thermal atomic layer deposition of Pt on Pt(111) from PtF6 and CH3CH2OH, with PtF6 dosed first, doses: 10 Pa for 2 s then 100 Pa for 10 s, with 5 s purges by a mean-field microkinetic model on optB88-vdW//rev-vdW-DF2 (worse than guessing on published processes) (remark: this model missed its lab check; etching, with solid C favoured; that may be false, as this functional puts deposition too far uphill) -> net Pt growth per cycle (400 °C) -2.6 atoms/nm²